Crystal; Symmetry; Case; Theory; Remark; E_surf [J/m2]
tetragonal HgAl2SnAs4 (110); I-42m; -; DFT (r2SCAN); -; 0.6
rhombohedral KNaSn2Cl6 (02-21); R3; -; r2SCAN+rVV10; -; 0.2
rhombohedral K3Zn7TlSn6Sb10 (01-12); R3c; -; DFT (r2SCAN); perhaps lowered by a distortion; 0.4
CoNiSi4; I41/amd; (102) surface, no spin; DFT (r2SCAN); -; 1.8
Mn5SiB2; I4/mcm; (112) surface; DFT (r2SCAN); -; 2.2
tetragonal LiMg4Cd2Ga (211); I4/mcm; -; DFT (r2SCAN); -; 0.7
rhombohedral Cu4InB6Se6 (11-20); R-3; -; DFT (r2SCAN); perhaps lowered by a distortion; 0.5
orthorhombic Sn3TeSe2 (013); Pnma; -; r2SCAN+rVV10; perhaps lowered by a distortion; 0.3